| Crystal | Symmetry | Theory | Remark | Lowest antisite pair formation energy [eV] |
|---|---|---|---|---|
| ordered Sb2Te2.5Se0.5 | Cm | r2SCAN+rVV10 | - | 0.86 |
| K2AgAs | Cmcm | r2SCAN+rVV10 | - | 1.87 |
| Sr3Au2 | R-3 | r2SCAN meta-GGA | another defect is cheaper | 1.84 |
| LaNi2Al3 | Cmcm | r2SCAN meta-GGA | - | 1.37 |